Simulation summary

zirconium copper silicide (Zr3Cu4Si6) [I4/mmm, tetragonal], (001) surface, Si termination above Zr by DFT (r2SCAN) -> work function 4.2 eV
(001)-oriented intermetallic LuNiSn4 surface [Cmmm, orthorhombic], Lu2Sn3 termination above Ni2Sn5 by DFT (r2SCAN) -> work function 3.9 eV
(211)-oriented intermetallic WAl12 surface [Im-3, cubic], Al termination above Al, Al and Al by DFT (r2SCAN) -> work function 4.3 eV
TaCr2 [P63/mmc], (0001) surface, ending in Ta over Cr by DFT (r2SCAN) -> work function 4.4 eV
(102)-oriented famatinite Cu3SbS4 surface, S termination above Cu3SbS2 by DFT (r2SCAN) -> work function 5.4 eV
Gd2BiO2 [I4/mmm], (001) surface, ending in half a plane of Bi over Gd by DFT (r2SCAN) -> work function 5.3 eV
Sc5SbSe5 [C2/m], (010) surface, ending in Sc5SbSe5 over Sc5SbSe5 by DFT (r2SCAN) -> work function 3.6 eV
(001)-oriented antiperovskite Pt3SrP surface, Pt termination above 2 Sr by DFT (r2SCAN) -> work function 3.6 eV
terbium tungsten carbide (TbWC2) [Pnma, orthorhombic], (001) surface, C termination above W by DFT (r2SCAN) -> work function 4.3 eV
chromium palladium phosphide (CrPdP) [P-62m, hexagonal], (11-21) surface, 2 P termination above 2 Cr by DFT (r2SCAN) -> work function 4.7 eV
(0001)-oriented intermetallic Y3AgAu2In3 surface [P-62m, hexagonal], Au2In3 termination above Y3Ag by DFT (r2SCAN) -> work function 4.3 eV
(111)-oriented intermetallic MgPd2Cu surface [Fm-3m, cubic], a half-occupied layer of Mg termination above Pd by DFT (r2SCAN) -> work function 3.7 eV